* Ag4Mg5Tl (P4/mmm): DFT (LDA) density of states within about 0.2 eV of the Fermi level 0.287 states/eV per atom
* orthorhombic Ni3Cu3V2 (Pmmm): DFT-PBEsol density of states within about 0.2 eV of the Fermi level 1.276 states/eV per atom, spin polarisation near the Fermi level 77.57 %, largest spin moment on one atom 1.459 μB
* IrRh3 (Pm-3m): MS2 density of states within about 0.2 eV of the Fermi level 1.195 states/eV per atom, mean Fermi velocity 4.979 10⁵ m/s
* orthorhombic SnTe3 (Pmmn): hybrid DFT (HSE06) density of states within about 0.2 eV of the Fermi level 0.474 states/eV per atom
* trigonal Al2Ni3PdZr2 (P3m1): DFT (r2SCAN) (remark: doubtful: the average over energy may be far from the value at the Fermi level itself, and can even change the other way) density of states within about 0.2 eV of the Fermi level 0.633 states/eV per atom
* cubic VSrS3 (Pm-3m), at the lattice parameters of SrSiS3: PBEsol+SOC density of states within about 0.2 eV of the Fermi level 0.589 states/eV per atom, largest spin moment on one atom 0.130 μB, largest orbital moment on one atom, in size 0.006 μB
* monoclinic ordered Al0.5Ga0.5N (P21/m): r2SCAN+rVV10 density of states within about 0.2 eV of the Fermi level 0.204 states/eV per atom
* PdGe (P63/mmc): LAK density of states within about 0.2 eV of the Fermi level 0.360 states/eV per atom, mean Fermi velocity 9.205 10⁵ m/s
* tetragonal Ga4Cu2VZr (P4mm), -3% uniaxial strain parallel to [100]: DFT-PBEsol density of states within about 0.2 eV of the Fermi level 0.551 states/eV per atom, energy relative to the unstrained cell 6.149 meV/atom, uniaxial stress, positive in tension -4.311 GPa
* trigonal In3Ni2 (P-3m1), +1.2% uniaxial strain parallel to [0001]: hybrid DFT (HSE06) density of states within about 0.2 eV of the Fermi level 0.258 states/eV per atom
* tetragonal Co3Ca2As4 (P4mm): BLYP density of states within about 0.2 eV of the Fermi level 0.488 states/eV per atom, spin polarisation near the Fermi level 14.07 %, largest spin moment on one atom 0.514 μB
* Sc2Pd2Pb (P4/mbm), +3% biaxial strain in the (110) plane, other dimensions held: DFT (r2SCAN) density of states within about 0.2 eV of the Fermi level 0.527 states/eV per atom, energy relative to the unstrained cell 22.80 meV/atom, mean in-plane stress, positive in tension 5.748 GPa
* cubic Ga2Lu6N (Fm-3m): DFT (LDA) density of states within about 0.2 eV of the Fermi level 0.792 states/eV per atom
* orthorhombic Pd2Co (Immm), (001) biaxial strain, ε = +0.75%: MS-B86bl density of states within about 0.2 eV of the Fermi level 0.567 states/eV per atom, mean Fermi velocity 5.185 10⁵ m/s, spin polarisation near the Fermi level -48.28 %, largest spin moment on one atom 2.177 μB
* CoNi4Al5 (P3m1), -3.6% biaxial strain in the (0001) plane: MN15-L density of states within about 0.2 eV of the Fermi level 0.609 states/eV per atom, spin polarisation near the Fermi level -43.27 %, largest spin moment on one atom 1.808 μB
* cubic Co7Mn (Fm-3m), at 3 gigapascals: OFR2 density of states within about 0.2 eV of the Fermi level 1.164 states/eV per atom, spin polarisation near the Fermi level -24.17 %, largest spin moment on one atom 2.556 μB